Computed values

When the H–Mg complex (Hᵢ–Mg_Si) in 4H-silicon carbide [P6₃mc, no. 186] (4H, defect at Si(k), charge state 0 with S = 1/2, symmetry close to C1) is calculated with PBEsol on HSE06 geometries, the net unpaired spin on all carbon atoms combined is 0.89 electrons, the net unpaired spin on all hydrogen atoms combined is 0.01 electrons, the net unpaired spin on all magnesium atoms combined is 0.04 electrons and the net unpaired spin on all silicon atoms combined is 0.07 electrons.
When the vacancy–C complex (Vac_O–C_Si) in low quartz (silica) (q = -1, S = 1/2, approximately C1 symmetry) is calculated with HSE, the net unpaired spin on all carbon atoms combined is 0.69 electrons, the net unpaired spin on all oxygen atoms combined is 0.23 electrons and the net unpaired spin on all silicon atoms combined is 0.08 electrons.